Calculated properties

MnFeGeO₄ (Pnma) by r2SCAN+U+rVV10 => density ρ 5.00 g cm⁻³
TaBeB (P4₂mc) by DFT-r2SCAN => density ρ 11.26 g cm⁻³, formation energy ΔE_cp relative to the most competing phases -82 meV per atom, atomization energy per atom 6.71 eV per atom, electronic density of states at the Fermi level N(E_F) 0.04 per eV per atom
SnRu₂Se₄ (C2/m) by r2SCAN+rVV10 => density ρ 7.45 g cm⁻³, formation energy ΔE_cp relative to the most competing phases 217 meV per atom, atomization energy per atom 4.24 eV per atom, electronic density of states at the Fermi level N(E_F) 0.22 per eV per atom
Bi₂RuO₅ (R3̄m) by r2SCAN+rVV10 => density ρ 9.73 g cm⁻³, formation energy ΔE_cp relative to the most competing phases 225 meV per atom, atomization energy per atom 4.33 eV per atom, electronic density of states at the Fermi level N(E_F) 0.07 per eV per atom
Ag₂Fe₂ZrO₅ (P1) by r2SCAN+U => density ρ 6.05 g cm⁻³, formation energy ΔE_cp relative to the most competing phases 245 meV per atom
Hf3TaRh (I4mm) by DFT-PBEsol => density ρ 14.57 g cm⁻³, formation energy ΔE_cp relative to the most competing phases 74 meV per atom, electronic density of states at the Fermi level N(E_F) 1.40 per eV per atom
AgGeSb₂ (P6₃/mmc) by r2SCAN+rVV10 => density ρ 7.44 g cm⁻³, formation energy ΔE_cp relative to the most competing phases 225 meV per atom, atomization energy per atom 2.98 eV per atom, electronic density of states at the Fermi level N(E_F) 0.45 per eV per atom
CrOs₂Rh₂ (R3̄m) by DFT-r2SCAN => density ρ 15.32 g cm⁻³, formation energy ΔE_cp relative to the most competing phases 66 meV per atom, atomization energy per atom 6.15 eV per atom, electronic density of states at the Fermi level N(E_F) 0.75 per eV per atom
VB₂O₄ (C2/c) by r2SCAN+U => density ρ 4.04 g cm⁻³, formation energy ΔE_cp relative to the most competing phases -21 meV per atom
Sc₄As₂S₃ (Immm) by r2SCAN+rVV10 => density ρ 3.76 g cm⁻³, formation energy ΔE_cp relative to the most competing phases 43 meV per atom, atomization energy per atom 5.48 eV per atom, electronic density of states at the Fermi level N(E_F) 0.02 per eV per atom
Cs2SrCdI6 (P21/c) by r2SCAN+rVV10 => density ρ 4.56 g cm⁻³, formation energy ΔE_cp relative to the most competing phases 29 meV per atom, atomization energy per atom 2.86 eV per atom
Au2InSn2Si3 (P-3m1) by DFT-r2SCAN => density ρ 7.53 g cm⁻³, formation energy ΔE_cp relative to the most competing phases 93 meV per atom, atomization energy per atom 3.74 eV per atom, electronic density of states at the Fermi level N(E_F) 0.29 per eV per atom
Li₅MgSbTe₂ (P3̄m1) by r2SCAN+rVV10 => density ρ 3.45 g cm⁻³, formation energy ΔE_cp relative to the most competing phases 4 meV per atom, atomization energy per atom 2.98 eV per atom
CsCuFe₂Se₃S (Pc) by DFT-r2SCAN => density ρ 4.13 g cm⁻³, formation energy ΔE_cp relative to the most competing phases 30 meV per atom, atomization energy per atom 3.75 eV per atom
TiIrF5 (P4/nmm) by r2SCAN+U => density ρ 6.43 g cm⁻³, formation energy ΔE_cp relative to the most competing phases 220 meV per atom, electronic density of states at the Fermi level N(E_F) 0.27 per eV per atom
CaCuO₂ (Cmcm) by r2SCAN+U => density ρ 4.51 g cm⁻³, formation energy ΔE_cp relative to the most competing phases 18 meV per atom